Computed values

GeH₄ on mono-Cl-terminated Ge(100)-(2×1), both dimer atoms carrying one Cl each, 0.78 intact molecules per nm² by r2SCAN+rVV10 → shortest nonbonded distance from adsorbate Ge to surface Cl 3.68 Å, largest change in Ge-H bond length on adsorption 0.002 Å